DFT results

When WS [P-6m2, No. 187] is calculated with LDA, the average DOS within approximately ±0.2 eV of the Fermi level is 0.815 states/eV per atom and the average electron speed at the Fermi level is 6.021 10⁵ m/s.
We ran GGA-PBEsol on MoNbN₂ [P-6m2, No. 187] and found that its average DOS within approximately ±0.2 eV of the Fermi level is 0.454 states/eV per atom and its average electron speed at the Fermi level is 3.886 10⁵ m/s.
We ran GGA-PBEsol on Fe4Co3Pt [P4/mmm] and found that its average DOS within approximately ±0.2 eV of the Fermi level is 0.951 states/eV per atom, its near-E_F spin polarization is -68.57 % and its highest spin moment of any atom is 2.759 μB.
We ran GGA-PBE on FeNi2 [Cmmm] (+1.5% biaxial strain in the (100) plane) and found that its average DOS within approximately ±0.2 eV of the Fermi level is 0.833 states/eV per atom, its near-E_F spin polarization is -61.99 %, its highest spin moment of any atom is 2.770 μB, its energy relative to the unstrained structure is 3.115 meV atom⁻¹ and its mean in-plane stress (negative in compression) is 3.074 GPa.
When ZrN [P6₃/mmc, No. 194] is calculated with GGA-PBEsol, the average DOS within approximately ±0.2 eV of the Fermi level is 0.265 states/eV per atom.
When rock-salt LuS [Fm-3m] (-3% biaxial strain in the (110) plane) is calculated with PBE+D3(BJ) (remark: doubtful: the k-mesh, or the interpolation on it, may be too coarse), the average DOS within approximately ±0.2 eV of the Fermi level is 0.372 states/eV per atom and the average electron speed at the Fermi level is 9.850 10⁵ m/s.
We ran GGA-PBE on BiAlPAs [P3m1] (on the lattice of InAlPAs) and found that its average DOS within approximately ±0.2 eV of the Fermi level is 0.215 states/eV per atom and its average electron speed at the Fermi level is 6.345 10⁵ m/s.
When B1-MoN [Fm-3m] is calculated with GGA-PBEsol, the average DOS within approximately ±0.2 eV of the Fermi level is 0.801 states/eV per atom, the average electron speed at the Fermi level is 6.319 10⁵ m/s and the ΔE (vs. P63mc phase) is 396.2 meV atom⁻¹.